Crystal  Symmetry  Theory  Result
MgHgTe2  #122  r²SCAN+rVV10  field gradient Vzz (Mg) -0.099 ×10²¹ V/m²; field gradient's asymmetry (Mg) 0.00; quadrupole coupling size (Mg) 0.475 MHz; highest NQR line (Mg) 0.142 MHz; field gradient Vzz (Te) -18.1 ×10²¹ V/m²; field gradient's asymmetry (Te) 0.89
CsRbNbCl6  #163  r²SCAN+rVV10  field gradient Vzz (Cl) 8.67 ×10²¹ V/m²; field gradient's asymmetry (Cl) 0.55; quadrupole coupling size (Cl) 17.1 MHz; highest NQR line (Cl) 8.98 MHz
WPt12Zn3  P4/mmm  r2SCAN meta-GGA  field gradient Vzz (W) 3.35 ×10²¹ V/m²; field gradient's asymmetry (W) 0.00
C5H7N3OS  P-1  r²SCAN+rVV10  field gradient Vzz (O) 15.8 ×10²¹ V/m²; field gradient's asymmetry (O) 0.92; quadrupole coupling size (O) 9.80 MHz; highest NQR line (O) 2.63 MHz; field gradient Vzz (S) -22.2 ×10²¹ V/m²; field gradient's asymmetry (S) 0.83
SrMgVF6  #163  r²SCAN+U  field gradient Vzz (F) -3.75 ×10²¹ V/m²; field gradient's asymmetry (F) 0.63
RbIn2TaCl8  #10  r²SCAN+rVV10  field gradient Vzz (Rb) -2.79 ×10²¹ V/m²; field gradient's asymmetry (Rb) 0.73; quadrupole coupling size (Rb) 9.01 MHz; highest NQR line (Rb) 4.89 MHz; field gradient Vzz (In) 9.11 ×10²¹ V/m²; field gradient's asymmetry (In) 0.87
Ca3Ni2Zn3  #62  r2SCAN meta-GGA  field gradient Vzz (Ni) 1.64 ×10²¹ V/m²; field gradient's asymmetry (Ni) 0.98; quadrupole coupling size (Ni) 6.44 MHz; highest NQR line (Ni) 3.71 MHz
Sn4SF6  #36  r²SCAN+rVV10  field gradient Vzz (S) -6.20 ×10²¹ V/m²; field gradient's asymmetry (S) 0.79; quadrupole coupling size (S) 10.4 MHz; highest NQR line (S) 5.72 MHz
NbFeGa  #74  r2SCAN meta-GGA  field gradient Vzz (Nb) 2.68 ×10²¹ V/m²; field gradient's asymmetry (Nb) 0.71; quadrupole coupling size (Nb) 20.7 MHz; highest NQR line (Nb) 3.31 MHz; field gradient Vzz (Fe) -2.56 ×10²¹ V/m²; field gradient's asymmetry (Fe) 0.31
Ti5Ni4Ru  #123  r2SCAN meta-GGA  field gradient Vzz (Ru) 2.78 ×10²¹ V/m²; field gradient's asymmetry (Ru) 0.00; quadrupole coupling size (Ru) 30.9 MHz; highest NQR line (Ru) 9.27 MHz
Mg3FeAl9Si5  P-62m  r2SCAN meta-GGA  field gradient Vzz (Mg) -0.25 ×10²¹ V/m²; field gradient's asymmetry (Mg) 0.70; quadrupole coupling size (Mg) 1.20 MHz; highest NQR line (Mg) 0.334 MHz; field gradient Vzz (Fe) 0.71 ×10²¹ V/m²; field gradient's asymmetry (Fe) 0.00
Ni6Zn5Ga  P2/m  r2SCAN meta-GGA  field gradient Vzz (Ga) -2.28 ×10²¹ V/m²; field gradient's asymmetry (Ga) 0.12; quadrupole coupling size (Ga) 9.45 MHz; highest NQR line (Ga) 4.73 MHz
Sc2Rh2In3  #12  r2SCAN meta-GGA  field gradient Vzz (Sc) -2.84 ×10²¹ V/m²; field gradient's asymmetry (Sc) 0.46; quadrupole coupling size (Sc) 15.1 MHz; highest NQR line (Sc) 3.17 MHz; field gradient Vzz (Rh) 6.42 ×10²¹ V/m²; field gradient's asymmetry (Rh) 0.32
Sc2CoGaC  #123  r2SCAN meta-GGA  field gradient Vzz (C) -0.65 ×10²¹ V/m²; field gradient's asymmetry (C) 0.37
NaTl2CuF8  #2  r²SCAN+U  field gradient Vzz (Cu) -15.5 ×10²¹ V/m²; field gradient's asymmetry (Cu) 0.24; quadrupole coupling size (Cu) 82.6 MHz; highest NQR line (Cu) 41.7 MHz
U2RuGa8  #123  r2SCAN meta-GGA  field gradient Vzz (Ru) -3.46 ×10²¹ V/m²; field gradient's asymmetry (Ru) 0.00; quadrupole coupling size (Ru) 38.4 MHz; highest NQR line (Ru) 11.5 MHz
CuCr2O6  #2  r²SCAN+U  field gradient Vzz (Cu) -11.8 ×10²¹ V/m²; field gradient's asymmetry (Cu) 0.65; quadrupole coupling size (Cu) 63.0 MHz; highest NQR line (Cu) 33.6 MHz; field gradient Vzz (Cr) -6.24 ×10²¹ V/m²; field gradient's asymmetry (Cr) 0.95
TaOIBrCl  #12  r²SCAN+rVV10  field gradient Vzz (Br) -26.7 ×10²¹ V/m²; field gradient's asymmetry (Br) 0.24; quadrupole coupling size (Br) 199 MHz; highest NQR line (Br) 101 MHz; field gradient Vzz (Cl) 7.56 ×10²¹ V/m²; field gradient's asymmetry (Cl) 0.77
Sr3Be2O5  P21/c  r2SCAN meta-GGA  field gradient Vzz (Be) 1.22 ×10²¹ V/m²; field gradient's asymmetry (Be) 0.23; quadrupole coupling size (Be) 1.56 MHz; highest NQR line (Be) 0.786 MHz
ZrMnFeP2  #119  r2SCAN meta-GGA  field gradient Vzz (Zr) -6.06 ×10²¹ V/m²; field gradient's asymmetry (Zr) 0.00; quadrupole coupling size (Zr) 25.8 MHz; highest NQR line (Zr) 7.74 MHz; field gradient Vzz (Mn) 1.61 ×10²¹ V/m²; field gradient's asymmetry (Mn) 0.00
Mg2Fe3Sb  R-3m  r2SCAN meta-GGA  field gradient Vzz (Sb) -13.0 ×10²¹ V/m²; field gradient's asymmetry (Sb) 0.00; quadrupole coupling size (Sb) 171 MHz; highest NQR line (Sb) 51.4 MHz
CaBi2O6  P42/mnm  r2SCAN meta-GGA  field gradient Vzz (Ca) 2.37 ×10²¹ V/m²; field gradient's asymmetry (Ca) 0.32; quadrupole coupling size (Ca) 2.34 MHz; highest NQR line (Ca) 0.496 MHz; field gradient Vzz (Bi) -10.2 ×10²¹ V/m²; field gradient's asymmetry (Bi) 0.70
ScMg3Ag2  #26  r2SCAN meta-GGA  field gradient Vzz (Sc) -1.95 ×10²¹ V/m²; field gradient's asymmetry (Sc) 0.79; quadrupole coupling size (Sc) 10.4 MHz; highest NQR line (Sc) 2.07 MHz
AgIn2Ga2  P4/mbm  r2SCAN meta-GGA  field gradient Vzz (Ag) 6.12 ×10²¹ V/m²; field gradient's asymmetry (Ag) 0.00; field gradient Vzz (In) 6.22 ×10²¹ V/m²; field gradient's asymmetry (In) 0.58; quadrupole coupling size (In) 116 MHz; highest NQR line (In) 18.8 MHz